Simulation summary

B3N2P (space group No. 194) | rVV10 | lattice constant a 2.809 Å | lattice constant c 20.43 Å | density 2.175 g/cm³ | mean distance to the nearest neighbour 1.622 Å
AuCdSn2 intermetallic (space group No. 187), P-6m2 ordered phase, 50% dissimilar pairs | PBE | lattice constant a 4.542 Å | lattice constant c 11.60 Å | density 8.761 g/cm³ | mean distance to the nearest neighbour 2.900 Å